crystal	case	theory	remark	result
polar o-Hf₀.₅Zr₀.₅O₂ with 3.12% of the cations replaced by Sr and 1.56% of the O sites left vacant as compensation	(111) growth plane, -3% biaxial strain, disorder represented by a single quasi-random Zr₁₆Hf₁₅SrO₆₃ supercell	LDA	not checked against measurements	mean static permittivity (at fixed strain) 22.6; static permittivity normal to the film (at fixed strain) 24.1; mean optical permittivity 5.30; static permittivity along the long axis a (at fixed strain) 19.0; static permittivity along b (at fixed strain) 22.7; static permittivity along the polar axis c (at fixed strain) 26.2
Gd-doped m-HfO₂ (P21/c), 6.25 cat% Gd, with 1.56% compensating O vacancies	Hf₃₀Gd₂O₆₃ SQS supercell, one configuration, matched to the polar phase's (111) plane at +3% biaxial strain, own lowest-energy orientation	LDA	not checked against measurements	mean static permittivity (at fixed strain) 18.4; static permittivity normal to the film (at fixed strain, with its long axis at about 55° to the film's normal, its twofold axis at about 55° to the film's normal and the normal within its obtuse angle) 18.4; mean optical permittivity 5.04; lowest principal static permittivity (at fixed strain) 15.2; middle principal static permittivity (at fixed strain) 19.4; highest principal static permittivity (at fixed strain) 20.4
tetragonal (P42/nmc) ZrO₂:Ca with Ca at a cation-site fraction of 3.12% and compensating V_O at an O-site fraction of 1.56%	Zr₃₁CaO₆₃ SQS supercell, one configuration, matched to the polar phase's (001) plane at -1% biaxial strain, own lowest-energy orientation	GGA-PBEsol	the same calculation in r2SCAN+rVV10 missed its lab check	mean static permittivity (at fixed strain) 46.0; static permittivity normal to the film (at fixed strain, with its fourfold axis in the film's plane) 61.4; lowest principal static permittivity (at fixed strain) 20.8; middle principal static permittivity (at fixed strain) 54.2; highest principal static permittivity (at fixed strain) 62.9
polar o-HfO₂ with 6.25% of the cations replaced by Mn and 3.12% of the O sites left vacant as compensation	zero stress, one Hf₃₀Mn₂O₆₂ special quasirandom structure (SQS)	HSE06	-	mean static permittivity (at fixed strain) 20.5; static permittivity along the long axis a (at fixed strain) 18.2; static permittivity along b (at fixed strain) 21.3; static permittivity along the polar axis c (at fixed strain) 22.0